DFT results

Sc₄ZrZn (P4/mmm) was studied in PET-MAD-S 1.6 (machine-learned potential), where its elastic constant C44 equals 42.25 GPa, its Poisson's ratio (Hill average) equals 0.276, its longitudinal speed of sound in a polycrystal equals 4.804 km/s, its transverse speed of sound in a polycrystal equals 2.671 km/s and its elastic Debye temperature equals 312.2 K.
Within r²SCAN, a (1 1 0)-oriented Au₂CuSn₃ surface (Cmcm) (8.3 Å thick film) is found to have a work function of 4.5 eV.
a (101̄0)-oriented Mg₆ZnIn₂ surface (P6̄2m) (7.0 Å thick film) was studied in HSE (remark: doubtful: it includes the strain energy of another functional's geometry), where its surface energy equals 0.6 J/m2.
a (1 1 0)-oriented Ti₅In₄Al surface (P4/mmm) (8.3 Å thick film) was studied in HSE12s, where its density of states within about 0.2 eV of the Fermi level equals 0.793 states/eV per atom.
A Fe_Co center in MgTl₂CoF₆ (Fm3̄m) (1/4 substitution) was studied in r²SCAN, where its density of states within about 0.4 eV of the Fermi level equals 0.207 states/eV per atom, its spin polarisation near the Fermi level equals -100 %, its net spin moment of the cell equals 13 μB and its largest spin moment on one atom equals 3.810 μB.
Sr2SH2 (P-3m1) was studied in r²SCAN, where its elastic constant C44 equals 32.83 GPa, its Poisson's ratio (Hill average) equals 0.224, its longitudinal speed of sound in a polycrystal equals 5.024 km/s, its transverse speed of sound in a polycrystal equals 2.998 km/s and its elastic Debye temperature equals 356.8 K.
Within r²SCAN, an In_Ge center in Na₂GeHfSe₄ (P2/m) (1/4 substitution) is found to have a lattice constant a of 6.967 Å, a lattice constant b of 3.921 Å, a lattice constant c of 7.182 Å, a mean distance from the doped site to its 6 nearest neighbours of 2.790 Å and a change in volume per atom of -0.001 %.
Within GGA-PBEsol, a (112̄0)-oriented RaWF₆ surface (R3̄m) (7.6 Å thick film) is found to have a density of states within about 0.2 eV of the Fermi level of 2.045 states/eV per atom.
A neutral Cᵢ center in delafossite PdCoO₂ (calculated in a cell of 28 atoms) was studied in r²SCAN, where its largest shift of a host atom equals 0.183 Å.
Within r²SCAN+D3(BJ), a P_S center (next to 3 Hf) in HfPt₂S₂Se₄ (P3m1) (1/8 substitution) is found to have a lattice constant a of 3.686 Å, a lattice constant c of 16.24 Å, a mean distance from the doped site to its 3 nearest neighbours of 2.536 Å and a change in volume per atom of -2.811 %.
Within DSH, Te substituting for Se (next to 3 Hf) in Hf2ZrS4Se2 (P3m1) (1 in 8) is found to have a theoretical widest gap near the Fermi level of 1.006 eV and a theoretical gap between filled and empty levels of 1.006 eV.
A two-dimensional structure of H₄NBr phase III (1L nanosheet) was studied in r²SCAN+D3(BJ), where its electron affinity equals 1.9 eV.
K₂CdGeO₄ (I4̄) was studied in SevenNet-0 (machine-learned potential) (remark: doubtful: it relaxed to a cell whose proportions differ from the given one's by over 8%; without LO-TO splitting), where its top optical phonon equals 698 cm-1.
The (100) surface of NaPrTiO4 (P4/nmm) (7.4 Å film) was studied in GGA-PBEsol, where its mean distance to the nearest neighbour equals 2.007 Å, its distance between the film's outermost nuclei equals 6.101 Å and its shortest distance between two atoms equals 1.721 Å.
AgSnSiP₃ (P1) was studied in GGA-PBEsol, where its volume equals 22 Å³/atom.
Within TASK, MgV₂O₆ (C2/m) is found to have a theoretical widest gap near the Fermi level of 3.226 eV and a theoretical gap between filled and empty levels of 3.226 eV.